| formula | case | functional | remark | result |
|---|---|---|---|---|
| Si(100)-(2×1), with one NH2 and one H on each dimer, and every NH2 on the same side of the row | reaction N-H* + SiH(NMe2)3 → N-SiH(NMe2)2* + HNMe2 (first ligand exchange), 1.18 nm² cell | r²SCAN+rVV10 | its k-points omit Γ, so the gap may be too wide | highest occupied level of the slab (before the step, relative to vacuum) -4.53 eV; lowest unoccupied level of the slab (before the step, relative to vacuum) -3.01 eV; highest occupied level of the slab (after the step, with any gaseous product gone, relative to vacuum) -4.37 eV |
| α-cristobalite SiO₂(101) at a single-silanol coverage of 4.9 groups/nm² | etch step (*O)3SnF + HF(g) → (*O)2SnF2···*OH (HF adding across the Sn-O back bond; Sn in place of the reacting Si atom), 1.63 nm² cell | r²SCAN+rVV10 | - | highest occupied level of the slab (before the step, relative to vacuum) -8.28 eV; lowest unoccupied level of the slab (before the step, relative to vacuum) -3.32 eV; change in the cell's outward dipole (at the transition state, from the surface before the step) -0.03 e Å |
| amorphous Si₃N₄ surface terminated with 4.3 NH₂ and 4.3 NH per nm² | etch step (*N)SiF3 + HF(g) + H2O(g) → *NH + H2O(g) + SiF4(g) (HF breaking the last Si-N back bond, with H2O as the proton's relay; once the site has reacted with 2 HF; the site also has a dative bond to *NH2), at the Si that starts bonded to F at 1.61, F at 1.61, F at 1.63, N at 1.72 and N at 2.15 Å, whose 1.72 Å bond breaks, 1.16 nm² cell | r²SCAN+rVV10 | one patch of a glass that a learned potential made; one site of one small amorphous model; the surface is metastable, as it has a lower form | highest occupied level of the slab (before the step, relative to vacuum) -4.94 eV; lowest unoccupied level of the slab (before the step, relative to vacuum) -0.98 eV |
| non-crystalline HfO₂ with 6.7 surface OH groups per square nanometer | inhibitor layer of pyrrole (bound by pyrrole + OH* → C4H4N* + H2O), 1.19 nm² cell, 0.8 molecules per nm² | r²SCAN+rVV10 | one patch of a glass that a learned potential made | highest occupied level of the slab (relative to vacuum) -5.34 eV; lowest unoccupied level of the slab (relative to vacuum) -1.65 eV |